First-principles data

Compound; Symmetry; Method; Result
Na3Pd; Fm-3m; r2SCAN; formation energy per atom 0.02 eV per atom
P63/mmc Ti2AlN(0001) on P63/mmc LiO(0001); -; r²SCAN+rVV10; "shortest distance across the interface 2.01 Å; potential step due to the interface dipole 1.99 eV"
Y2Ge2O7(001) (P43212)/BeS(100) (F-43m) stack; -; r²SCAN+rVV10; shortest distance across the interface 1.53 Å
GeSb2Te4(0001) (R-3m) grown on MoSe2(0001) (P63/mmc); -; r²SCAN+rVV10 with HSE06 band edges; "VBO (GeSb2Te4 relative to MoSe2) 0.598 eV; CBO (GeSb2Te4 relative to MoSe2) -0.576 eV"